Calculated properties

According to MACE-MPA-0 (machine-learned potential), La2InGaO6 (R-3) has a highest zone-centre vibration of the computed cell of 629.3 cm⁻¹. At the r²SCAN level, Al₃Ga₂P₃As₂ (#44) (in the Ga₂Al₃P₃Sb₂ lattice) shows a theoretical smallest direct gap of 1.744 eV.